DFT results

crystal, space group, case, method, remark, result
Sr2AgGa3Ge4, P-4m2, "neutral Ga interstitial, 30-atom cell", r2SCAN+SOC, -, density of states N(E) averaged over approximately EF ± 0.4 eV 0.266 states/eV per atom
B3N2P, I-4m2, "(100) surface, 6.9 Å film", HSE06, doubtful: it includes the strain energy of another functional's geometry, E_surf 1.31 J m⁻²
Hf3Se10Ta2, C2/m, -, rVV10, -, mean atomic volume 24.4 Å³/atom
KBr3, P-1, "(001) surface, 7.0 Å film", SevenNet-l3i5 (machine-learned potential), -, E_surf 0.06 J m⁻²
Zr2PtSi2Ge, Pmn21, "(100) surface, 4.0 Å film", PBEsol, -, density of states N(E) averaged over approximately EF ± 0.2 eV 0.696 states/eV per atom
Sb3Se2Te2(110), C2/m, 12.2 Å film, r2SCAN+D3(BJ)-ATM, doubtful: it includes the strain energy of another functional's geometry, E_surf 0.28 J m⁻²
Mn3Sn(10-10), P63/mmc, 4.6 Å film, HSE06, doubtful: it includes the strain energy of another functional's geometry, E_surf 0.60 J m⁻²
Mg5NiZn4(110), P4/mmm, 9.0 Å film, WC, doubtful: it includes the strain energy of another functional's geometry, E_surf 1.12 J m⁻²
AgF8GaNi2(010), Cmmm, 10.1 Å film, HISS, -, ionization potential 7.99 eV
CsKSnZn, Amm2, "Na atom occupying a K lattice site (Na_{K}), 1 in 8", PBEsol, -, calculated width of the largest electronic gap close to EF 0.382 eV; calculated electronic gap between occupied and empty levels 0.382 eV
H2S2Sr, P-3m1, "neutral S vacancy defect (v_{S}), 45-atom cell", r2SCAN+D3(BJ), -, mean outward displacement of first-shell atoms from the defect site -1.886 Å; largest host-atom relaxation distance 1.886 Å
Ca2CuPd2(100), Fdd2, 7.2 Å film, vdW-DF-cx, -, density of states N(E) averaged over approximately EF ± 0.2 eV 0.414 states/eV per atom
Co7Ga3, C2/m, "(100) surface, 11.3 Å film", HSE06, "doubtful: the cells may differ in a second way, such as a distortion that only some of them made, so their differences needn't come from the stated change", magnetic moment 1.23 μB/atom
NiRu5, R32, "Cu atom occupying a Ni lattice site (Cu_{Ni}), 1 in 4", vdW-DF3-opt1, -, density of states N(E) averaged over approximately EF ± 0.4 eV 0.980 states/eV per atom
Sc3AsS2, P-3m1, "Si substituting for As, 1 in 4", LDA, -, substitution energy 1.56 eV
antiperovskite CTi3Tl, -, -, MACE-MPA-0 (machine-learned potential), -, B0 129 GPa
RhIn2, I4/mcm, -, HISS, -, density of states N(E) averaged over approximately EF ± 0.4 eV 0.355 states/eV per atom
BeHg3S4, P-43m, -, PBEsol, -, electron effective mass 0.08 m_e
Mo3Si4Ti2, P21/c, "Bi atom occupying a Si lattice site (Bi_{Si}) (next to 4 Mo, 1 Si and 4 Ti), 1 in 16", r2SCAN, -, unit-cell edge length a 6.653 Å; b-axis length 6.682 Å; c 6.479 Å; average distance from the dopant site to its 9 nearest neighbors 2.819 Å; lattice volume change on a per-atom basis 2.747 %
double perovskite Ca2O6OsSc(010), -, 11.2 Å film, r2SCAN+D3(BJ)-ATM, not the ground state, magnetic moment 0.30 μB/atom
Mo6TaTi2(100), C2/m, 7.7 Å film, HISS, doubtful: it includes the strain energy of another functional's geometry, E_surf 3.22 J m⁻²
NbO4Ru(001), P-421m, 11.5 Å film, HSE06, -, ionization potential 5.12 eV
SrCaS2O8, P-3m1, "F substituting for O (1-fold site), 1 in 24", r2SCAN, -, net spin magnetization integrated over the cell 1 μB; largest atomic spin magnetic moment 0.242 μB
Rh5Zn, P4/mmm, "(101) surface, 13.1 Å film", r2SCAN+D3(BJ)-ATM, -, E_surf 2.61 J m⁻²
LaPd6Te2, I4mm, "(100) surface, 8.2 Å film", PBEsol, -, E_surf 1.03 J m⁻²
ZrTiMoPd, F-43m, -, mBEEF, -, density of states N(E) averaged over approximately EF ± 0.2 eV 0.430 states/eV per atom; average vF 3.701 10⁵ m/s
GeSi4Sn(100), I-4m2, "8.0 Å film, hydrogen-capped", HSE06, -, ionization potential 4.78 eV
Hf2STe3, Pm, "P atom occupying a Te lattice site (P_{Te}) (site 2 of 3), 1 in 12", rVV10, -, substitution energy 0.61 eV
BaH2O14P4Si, P-1, "Ge atom occupying a P lattice site (Ge_{P}) (site 2 of 2), 1 in 8", DD-r2SCANH, doubtful, calculated width of the largest electronic gap close to EF 5.443 eV
OPdSc3, Cmcm, -, SevenNet-l3i5 (machine-learned potential), -, mean atomic volume 17.1 Å³/atom
Br6KNaPb2, R3, -, r2SCAN, -, unit-cell edge length a 7.790 Å; c 20.60 Å
Rb2CaCdF6, Fm-3m, "Hg substituting for Cd, 1 in 4", LDA, doubtful: it includes the strain energy of another functional's geometry, substitution energy 2.37 eV